Computed values

HSE06 gives monoclinic HfCa3Sr3O8 [C2/m] (-2% [001] uniaxial strain) a theoretical E_g (direct) of 5.500 eV, a total energy per atom referenced to zero strain of 3.362 meV/atom and a uniaxial stress (tension positive) of -3.247 GPa.
PBE0 gives alpha-lithium nitride (-1.2% isotropic strain within the (0001) plane) a theoretical E_g (direct) of 2.919 eV.
PBEsol predicts that LiAgIn2Se4 [I-4] has a theoretical E_g (direct) of 0.765 eV.
r2SCANh predicts that triclinic C10H16N2O8Pd [P1] (P = 0.5 GPa) has a theoretical E_g (direct) of 3.845 eV.
vdW-DF-C09 gives monoclinic Cd2Cu2Cs2Se3S [Cm] (+2.25% [100] uniaxial strain) a theoretical E_g (direct) of 1.853 eV.
BEEF-vdW gives Ba3RhC3N3 [P63/m] (at 8 GPa) a theoretical E_g (direct) of 1.149 eV.
r2SCAN predicts that rhombohedral In4NaI5 [R-3m] (+2.4% isotropic strain within the (0001) plane) has a theoretical E_g (direct) of 1.729 eV.
HSE06 predicts that rhombohedral WSnAg2O6 [R3] has a theoretical E_g (direct) of 2.975 eV.